Computed values

When Se substituting for S (site 1 of 2) in 3R-WS2 (R3m) (1 in 24) is calculated with DFT-LDA (remark: doubtful: it includes the strain energy of another functional's geometry), the substitution energy is 0.96 eV.
When a neutral Nb vacancy in Ti3NbC2 (Imm2) (24-atom cell) is calculated with revPBE, the density of states within about 0.4 eV of the Fermi level is 0.657 states/eV per atom.
We ran PBE+D3(BJ) on a neutral iodine vacancy (next to 1 Au and 2 Li) in LiAgAu2I8 (P-1, #2) (simulation box of 24 atoms) and found that its net spin moment of the cell is 0.936 μB and its largest spin moment on one atom is 0.190 μB.
We ran SevenNet-l3i5+D3(BJ) (machine-learned potential) on the (11-20) surface of ScCdInO4 (R3m) (3.4 Å film) and found that its surface energy is 1.01 J/m².
We ran r²SCAN+rVV10 on MoTaS2Se2 (P-6m2) (remark: doubtful) and found that its density of states within about 0.4 eV of the Fermi level is 0.381 states/eV per atom.
We ran r²SCAN+D3(BJ) on a nanosheet of ordered MoS0.25Se1.75 (Cm, #8) (2 layers thick) and found that its hole mass (harmonic mean over directions) is 1.312 m_e.
When a nanosheet of TiPt2S2Se4 (Cm, #8) (layer number N = 1) is calculated with PET-MAD-S 1.6+D3(BJ) (machine-learned potential), the cleavage energy is 0.45 J/m².
We ran GGA-PBEsol on the (010) surface of NbMo (Cmmm) (11.4 Å film) and found that its calculated band gap is 0.00 eV.
As measured, W (Im-3m) has a mean surface energy of 2.9 J/m² (crystal-vapour). When the (110) surface of W (Im-3m) (4.5 Å film) is calculated with revPBE, the surface energy is 3.18 J/m².
When BaSrZr2O6 (Fm-3m) is calculated with GGA-PBE, the volume is 14.9 Å³ per atom.
When a nanosheet of InS (C2/m, #12) (3 layers thick) is calculated with HSE06@PBE, the ionization potential is 6.27 eV.
When Al3NPAs (P3m1) is calculated with r²SCAN, the volume is 17.6 Å³ per atom.